Computed values

According to r2SCAN, triclinic MgGaAlSeSTe2 in P1, no. 1 (biaxially strained by +1% in the (010) plane) has a strain normal to the (010) plane of -0.899 %. According to r2SCAN, tetragonal Pd2CuSn in I4/mmm, no. 139 (biaxially strained by -3% in the (010) plane) has a strain normal to the (010) plane of 5.276 %. According to r2SCAN, triclinic Bi5SbWO12 in P1, no. 1 (biaxially strained by +4.5% in the (010) plane) has a strain normal to the (010) plane of -2.318 %. According to r2SCAN, CuMoO4-III in P-1 (-4.5% biaxial strain in the (010) plane) (remark: not the ground state) has a strain normal to the (010) plane of 4.217 %.